DFT results

Task: estimate the DFT-r2SCAN result for H bound to the Ta vacancy in TiTaN2 (space group I4_1/amd, no. 141) (H coordinated to 1 N, one Ti atom shifted from its own site onto the Ta sublattice) (remark: the real crystal is probably full of vacancies, unlike this ideal one).
Answer: vibrational energy ħω of H in the fixed host (lowest of three modes) 98 meV, vibrational energy ħω of H in the fixed host (middle of three modes) 100 meV and vibrational energy ħω of H in the fixed host (highest of three modes) 402 meV